formula; symmetry; case; theory; remark; result; measured
Ba₂Lu₄O₉Sr; No. 146; -; DFT-PBEsol; -; "mean electronic relative permittivity 4.308; long-wavelength refractive index (mean over directions) 2.075; birefringence (extraordinary less ordinary index) 0.027"; -
AlCuInLiS₄; No. 82; -; DFT-PBEsol; -; "mean electronic relative permittivity 6.288; long-wavelength refractive index (mean over directions) 2.508"; -
Mg3HgO4; C2/m; -; DFT-PBEsol; doubtful; "mean electronic relative permittivity 4.667; long-wavelength refractive index (mean over directions) 2.160"; -
Cu₃InO₆Y₂; No. 12; -; r2SCAN+D3(BJ)-ATM; -; "mean electronic relative permittivity 4.774; long-wavelength refractive index (mean over directions) 2.185"; -
Na3PS4; Pmn21; -; DFT (r2SCAN); -; "mean electronic relative permittivity 3.152; long-wavelength refractive index (mean over directions) 1.775"; -
GeO₈Sr₆; No. 225; -; DFT (r2SCAN); -; "mean electronic relative permittivity 3.425; long-wavelength refractive index (mean over directions) 1.851; birefringence (extraordinary less ordinary index) 0.000"; -
Mg3Cd2HgSe6; P3m1; -; DFT-PBEsol; doubtful: two programs disagree under PBEsol; "mean electronic relative permittivity 7.258; long-wavelength refractive index (mean over directions) 2.694"; -
CuNbO₃; No. 12; biaxial ε∥ = -3%, (100) plane; DFT-PBEsol; doubtful; "mean electronic relative permittivity 6.619; long-wavelength refractive index (mean over directions) 2.573"; -
AlB₂BaGaO₇; No. 146; -; DFT (r2SCAN); -; "mean electronic relative permittivity 2.479; long-wavelength refractive index (mean over directions) 1.575; birefringence (extraordinary less ordinary index) -0.065"; -
MgBeCd4Se2Te4; C2; -1% uniaxial strain along [010]; DFT-PBEsol; doubtful; "mean electronic relative permittivity 7.901; long-wavelength refractive index (mean over directions) 2.811"; -
BCl₂CsO₃Zn₂; No. 155; -; DFT-PBEsol; -; "mean electronic relative permittivity 2.568; long-wavelength refractive index (mean over directions) 1.603; birefringence (extraordinary less ordinary index) -0.005"; -
BiVO4; C2; -; AK13; -; "mean electronic relative permittivity 4.300; long-wavelength refractive index (mean over directions) 2.074"; BiVO4 (phase not stated): refractive index = 2.45 (single crystal, at 670 nm, mean refractive index)